Mn2GaB (space group Pmn21), (010) surface, 19.4 Å thin film by GGA-PBEsol -> avg. NN distance rNN 2.106 angstrom, height difference between the highest and lowest nuclei in the film 17.35 angstrom, shortest interatomic distance 1.994 angstrom
YAl3N4 (space group P3m1), (11-20) surface, 6.5 Å thin film by GGA-PBE -> avg. NN distance rNN 1.890 angstrom, height difference between the highest and lowest nuclei in the film 5.723 angstrom, shortest interatomic distance 1.805 angstrom
LiCu3 (space group I4/mmm), (100) surface, 9.1 Å thin film by GGA-PBE -> avg. NN distance rNN 2.505 angstrom, height difference between the highest and lowest nuclei in the film 7.843 angstrom, shortest interatomic distance 2.439 angstrom
CuPt-ordered GaAlAs2, (11-20) surface, 10.1 Å thin film by r²SCAN -> avg. NN distance rNN 2.437 angstrom, height difference between the highest and lowest nuclei in the film 8.465 angstrom, shortest interatomic distance 2.416 angstrom
Nb2AsP (space group Pc), (010) surface, 4.8 Å thin film by GGA-PBEsol -> avg. NN distance rNN 2.507 angstrom, height difference between the highest and lowest nuclei in the film 4.029 angstrom, shortest interatomic distance 2.432 angstrom
Si2GeN4 (space group P21/m), (010) surface, 7.4 Å thin film by DFT-LDA -> avg. NN distance rNN 1.696 angstrom, height difference between the highest and lowest nuclei in the film 6.463 angstrom, shortest interatomic distance 1.599 angstrom
Fe3Ga, (111) slab, approximately 8 Å thick, with Pt on the outermost Fe sites by GGA-PBE -> avg. NN distance rNN 2.559 angstrom, thickness between the outermost atoms 7.090 angstrom, shortest interatomic distance between a substituted site and the remainder of the film 2.608 angstrom
AuGa (space group Pnma), (001) surface, 6.5 Å thin film by GGA-PBE -> avg. NN distance rNN 2.628 angstrom, height difference between the highest and lowest nuclei in the film 5.108 angstrom, shortest interatomic distance 2.621 angstrom
Ti2CO (space group R-3m), (11-20) surface, 7.5 Å thin film by GGA-PBEsol -> avg. NN distance rNN 2.036 angstrom, height difference between the highest and lowest nuclei in the film 6.080 angstrom, shortest interatomic distance 1.998 angstrom
zinc blende aluminium antimonide, (110) surface, 10.9 Å thin film by GGA-PBEsol -> avg. NN distance rNN 2.658 angstrom, height difference between the highest and lowest nuclei in the film 9.242 angstrom, shortest interatomic distance 2.637 angstrom
LaRhO3 (space group Pnma), (100) surface, 5.7 Å film by DFT-LDA -> avg. NN distance rNN 2.044 angstrom, height difference between the highest and lowest nuclei in the film 4.848 angstrom, shortest interatomic distance 1.946 angstrom
W (space group Im-3m), (311) surface, 4.8 Å film by GGA-PBE -> avg. NN distance rNN 2.485 angstrom, height difference between the highest and lowest nuclei in the film 3.609 angstrom, shortest interatomic distance 2.452 angstrom
MgZn5O6 (space group C2), (100) surface, 9.7 Å thin film by GGA-PBEsol -> avg. NN distance rNN 1.924 angstrom, height difference between the highest and lowest nuclei in the film 8.124 angstrom, shortest interatomic distance 1.851 angstrom
PtNiGeSi (space group P4mm), (110) surface, 9.5 Å film by GGA-PBEsol -> avg. NN distance rNN 2.349 angstrom, height difference between the highest and lowest nuclei in the film 7.359 angstrom, shortest interatomic distance 2.271 angstrom
WMo2S6 (space group Cm), nanosheet, thickness of 3 layers by PBE+D3(BJ) -> avg. NN distance rNN 2.402 angstrom, thickness between the outermost atoms 15.19 angstrom, mean interlayer distance 6.024 angstrom
marcasite-type iron diphosphide (space group Pnnm), (010) surface, 8.5 Å thin film by r²SCAN (remark: doubtful) -> avg. NN distance rNN 2.192 angstrom, height difference between the highest and lowest nuclei in the film 7.218 angstrom, shortest interatomic distance 2.135 angstrom
hcp elemental lead (space group P63/mmc), (0001) surface, 8.8 Å thin film by GGA-PBE -> avg. NN distance rNN 3.539 angstrom, height difference between the highest and lowest nuclei in the film 5.839 angstrom, shortest interatomic distance 3.539 angstrom
wurtzite zinc monoselenide, (11-20) surface, 6.0 Å thin film by GGA-PBEsol -> avg. NN distance rNN 2.391 angstrom, height difference between the highest and lowest nuclei in the film 4.272 angstrom, shortest interatomic distance 2.368 angstrom
wurtzite cadmium(II) selenide, (10-10) surface, 7.5 Å thin film by GGA-PBEsol -> avg. NN distance rNN 2.564 angstrom, height difference between the highest and lowest nuclei in the film 5.517 angstrom, shortest interatomic distance 2.523 angstrom
LiCuHf2Se5 (space group Cmcm), nanosheet, thickness of 2 layers by PBE+D3(BJ) -> avg. NN distance rNN 2.557 angstrom, thickness between the outermost atoms 11.75 angstrom, mean interlayer distance 6.335 angstrom
TaSiC2 (space group P3m1), (11-20) surface, 8.0 Å thin film by GGA-PBE -> avg. NN distance rNN 1.919 angstrom, height difference between the highest and lowest nuclei in the film 6.697 angstrom, shortest interatomic distance 1.816 angstrom
Al2InN3 (space group P-3m1), (10-10) surface, 5.2 Å film by GGA-PBE -> avg. NN distance rNN 1.900 angstrom, height difference between the highest and lowest nuclei in the film 3.793 angstrom, shortest interatomic distance 1.840 angstrom
AlGaP2 (space group P3m1), (11-20) surface, 7.8 Å film by GGA-PBE -> avg. NN distance rNN 2.340 angstrom, height difference between the highest and lowest nuclei in the film 6.197 angstrom, shortest interatomic distance 2.311 angstrom
alpha-platinic oxide (space group P-3m1), nanosheet, thickness of 2 layers by PBE+D3(BJ) -> avg. NN distance rNN 2.042 angstrom, thickness between the outermost atoms 6.114 angstrom, mean interlayer distance 4.221 angstrom